| formula | space group | method | result |
|---|---|---|---|
| cubic Ba<sub>2</sub>NiUO<sub>6</sub> | Fm-3m | r2SCAN+U | heat of formation -3.03 eV atom⁻¹ |
| triclinic AgVAs<sub>2</sub>S<sub>6</sub> | P1 | r2SCAN+rVV10 | heat of formation -0.32 eV atom⁻¹ |
| orthorhombic BaIn<sub>2</sub>Te<sub>4</sub> | Cccm | r2SCAN+rVV10 | magnetization M 0.00 μB/atom |
| double perovskite Ba<sub>2</sub>MgTeO<sub>6</sub> | - | diffusion Monte Carlo on cohesion (with LDA's fixed nodes) | cohesive energy E<sub>coh</sub> from diffusion quantum Monte Carlo 4.78 eV atom⁻¹ |
| Fe10GaB3 | Fm-3m | r2SCAN | heat of formation -0.09 eV atom⁻¹ |
| tetragonal Sc<sub>4</sub>SiS<sub>3</sub> | I4/mmm | derived from ABINIT (r2SCAN) and from the RPA on formation and cohesion (on r2SCAN's orbitals) | abs(ΔE<sub>f</sub>(RPA) − ΔE<sub>f</sub>(DFT)) 0.072 eV atom⁻¹ |
| tetragonal Zr<sub>2</sub>Ni<sub>3</sub>P<sub>4</sub> | P-4m2 | r2SCAN | shear modulus of elasticity 79 GPa; Young's modulus 207 GPa |
| Li2CaSiS4 | I-42m | r2SCAN | magnetization M 0.00 μB/atom |